First-principles data

PBE run on cubic CsRb3H4 [Pm-3m, no. 221], V_Rb× defect, 32-site supercell (remark: doubtful: the moment doesn't fit the electron count, so bands are partly filled on this k-mesh) finished: net μ_spin per cell = 0.872 μB, largest on-site spin moment = 0.083 μB
PBE run on trigonal CdZn2S2Se [P3m1, no. 156], In_Zn defect (next to 3 S and 1 Se), substitution level 1/8 (remark: doubtful) finished: net μ_spin per cell = 0.096 μB, largest on-site spin moment = 0.032 μB
AM05 run on monoclinic GeHf5N8 [Pm, no. 6], V_N× defect (site 8 of 8), 28-site supercell (remark: doubtful) finished: net μ_spin per cell = 0.284 μB, largest on-site spin moment = 0.061 μB
PBEsol run on monoclinic YScSi2O7 [C2, no. 5], V_Si× defect, 33-site supercell (remark: doubtful: the run may have ended in a false, metastable or unconverged electronic or spin state) finished: net μ_spin per cell = 4 μB, largest on-site spin moment = 1.130 μB
r2SCAN run on trigonal InGaAlAs3 [P3m1, no. 156], Si_Al defect, x_Si = 25% (remark: doubtful) finished: net μ_spin per cell = 0.442 μB, largest on-site spin moment = 0.071 μB
PBEsol run on tetragonal BaPdF4 [I4/mcm, no. 140], V_Ba× defect, 24-site supercell finished: net μ_spin per cell = 2 μB, largest on-site spin moment = 0.389 μB
PBE run on Mg3Zn5Te8 [Pmm2], neutral Mg vacancy (site 2 of 2), 32-atom cell (remark: doubtful: the moment doesn't fit the electron count, so bands are partly filled on this k-mesh) finished: net μ_spin per cell = 1.491 μB, largest on-site spin moment = 0.310 μB
PBEsol run on Sc2GaAlO6 [R3], neutral Sc vacancy (site 1 of 2), 40-atom cell finished: net μ_spin per cell = 3 μB, largest on-site spin moment = 0.346 μB
revTPSS run on trigonal MgCdTe2 [P3m1, no. 156], Bi_Te defect (next to 3 Cd and 1 Mg), substitution level 1/18 (remark: doubtful: the moment doesn't fit the electron count, so bands are partly filled on this k-mesh) finished: net μ_spin per cell = 0.756 μB, largest on-site spin moment = 0.192 μB
PBEsol run on InGa2AlO6 [R3], neutral Ga vacancy (site 1 of 2), 40-atom cell finished: net μ_spin per cell = 3 μB, largest on-site spin moment = 0.381 μB
PBE+D3 run on tetragonal Ca2TeSe [P4/mmm, no. 123], As_Se defect (site 1 of 3), substitution level 1/8 (remark: doubtful) finished: net μ_spin per cell = 0.294 μB, largest on-site spin moment = 0.228 μB
revTPSS run on HfZrGe2O8 [I-4], P substituting for O (site 1 of 2), 1 in 16 finished: net μ_spin per cell = 1 μB, largest on-site spin moment = 0.123 μB
TASK run on trigonal InGa4AlP6 [P3m1, no. 156], Fe_Ga defect (site 1 of 4), substitution level 1/12 finished: net μ_spin per cell = 5 μB, largest on-site spin moment = 3.662 μB
r2SCAN+D3(BJ)-ATM run on monoclinic Al3GaO6 [Cm, no. 8], V_Al× defect (site 2 of 3), 30-site supercell finished: net μ_spin per cell = 3 μB, largest on-site spin moment = 0.737 μB
PBEsol run on cubic MnFe3 [Pm-3m, no. 221], C_i× defect, 32-site supercell (remark: doubtful) finished: net μ_spin per cell = 0.002 μB
PBE+D3 run on monoclinic SnMgO2 [P2_1/m, no. 11], Sb_Sn defect, substitution level 1/8 (remark: doubtful: the moment doesn't fit the electron count, so bands are partly filled on this k-mesh) finished: net μ_spin per cell = 0.555 μB, largest on-site spin moment = 0.036 μB
HSE06+D3(BJ) run on trigonal In6GaAlN8 [P3m1, no. 156], N_i× defect, 32-site supercell finished: net μ_spin per cell = 1 μB, largest on-site spin moment = 0.421 μB
PBE run on orthorhombic magnesium fluoride (MgF2) [Imma, no. 74], Bi_Mg defect, substitution level 1/8 finished: net μ_spin per cell = 1 μB, largest on-site spin moment = 0.435 μB
rev-vdW-DF2 run on WMoSTe3 [P3m1], neutral S vacancy, under +2.4% of biaxial strain in the (0001) plane (on the ordered crystal's own axes), 24-atom cell (remark: doubtful) finished: net μ_spin per cell = 0.126 μB, largest on-site spin moment = 0.041 μB
PBE run on InAlAsSb [R3m], neutral Sb vacancy, under -1.2% of biaxial strain in the (0001) plane (on the ordered crystal's own axes), 28-atom cell (remark: doubtful: the moment doesn't fit the electron count, so bands are partly filled on this k-mesh) finished: net μ_spin per cell = 0.554 μB, largest on-site spin moment = 0.054 μB
PBEsol run on molybdenum ditelluride (MoTe2), As_Te defect in a sheet, x_As = 7.14% (remark: doubtful) finished: net μ_spin per cell = 0.494 μB, largest on-site spin moment = 0.038 μB
LDA run on tetragonal sodium tantalate [P4/mbm, no. 127], H_i× defect, 30-site supercell finished: net μ_spin per cell = 1 μB, largest on-site spin moment = 0.323 μB
PBEsol run on trigonal Li2BaMgP2O8 [P-3, no. 147], Si_P defect, substitution level 1/6 finished: net μ_spin per cell = 1 μB, largest on-site spin moment = 0.328 μB
PBEsol run on tetragonal GeSiO4 [I4_1md, no. 109], Bi_Ge defect, substitution level 1/6 (remark: doubtful) finished: net μ_spin per cell = 0.374 μB, largest on-site spin moment = 0.093 μB